Relaxed structures from a DFT study of the gas-phase abstraction AlH(CH3)2 + F → Al(CH3)2 + HF

They can include metastable forms and fragments. Learned potentials proposed many of the starting structures.

The reactants' complex (1 Al, 2 C, 1 F and 7 H atoms, doublet), relaxed in ωB97X-D3(BJ):
11
pbc="F F F"
Al -0.735 -0.687 -0.112
C 1.654 -0.461 -0.448
H 1.969 -0.317 0.589
H 1.56 0.413 -1.098
H 1.79 -1.444 -0.908
C -1.076 1.087 0.619
H -0.518 1.263 1.553
H -0.821 1.89 -0.092
H -2.149 1.196 0.858
H -0.601 -2.003 0.769
F -1.072 -0.936 -1.731
